Calculated properties

Q: What does r2SCAN give for Mg2CdS3 (Fdd2)?
A: The calculated density is 3.03 g cm⁻³, the E_compound − E_competing phases is 21 meV per atom and the E_coh is 3.59 eV atom⁻¹.

Task: estimate the r2SCAN+U result for MgNiTi2O6 (R3).
Answer: calculated density 4.48 g cm⁻³ and E_compound − E_competing phases -3 meV per atom